Ba$_{6}$Bi$_{2}$O$_{11}$ (space group P1), reaction: release_O2
functional: the RPA on a reaction (on r2SCAN's orbitals, with some energies from r2SCAN)
remark: with the correction of another form of a product
reaction energy for O$_{2}$ release in the random phase approximation: 3.15 eV per molecule